r2SCAN meta-GGA run on rhombohedral CoPd₂Ni₄(112̄0) (R3m, no. 160), 6.4 Å film finished: net moment = 0.86 μB/atom
HISS run on trigonal CoS₂O₆F₂ (P3̄, no. 147) finished: net moment = 0.27 μB/atom
DFT (PBEsol) run on monoclinic BaRu₂O₈(110) (C2/m, no. 12), 4.7 Å film finished: net moment = 0.18 μB/atom
HSE06 hybrid DFT run on tetragonal RuNi₈(110) (I4/mmm, no. 139), 10.5 Å film finished: net moment = 1.01 μB/atom
r2SCAN meta-GGA run on K2MnHgCl6 (P-1), (110) surface, 10.8 Å film (remark: not the ground state) finished: net moment = 0.50 μB/atom
r2SCAN meta-GGA run on monoclinic Cs₄RuO₄(010) (C2/m, no. 12), 13.2 Å film finished: net moment = 0.22 μB/atom
vdW-DF-C09 run on tetragonal NiSbO₄ (I4₁md, no. 109) finished: net moment = 0.16 μB/atom
PBEsol+U run on rhombohedral AgCuF₆(112̄0) (R3̄, no. 148), 5.2 Å film finished: net moment = 0.00 μB/atom
HSE06 hybrid DFT run on L12 Pd3Fe (Pm-3m) finished: net moment = 1.14 μB/atom; vs measured: saturation moment per atom 1.06 μB (Cu3Au type, 300 K)
DFT (PBEsol) run on rhombohedral Cr₃Fe(0001) (R3̄m, no. 166), 5.6 Å film (remark: doubtful) finished: net moment = 0.50 μB/atom
LDA+U run on cubic CsRbCdNiF₆ (F4̄3m, no. 216) (remark: not the ground state) finished: net moment = 0.20 μB/atom
PBEsol+SOC run on rhombohedral La₂CoAlO₆(112̄0) (R3̄, no. 148), 5.4 Å film finished: net moment = 0.20 μB/atom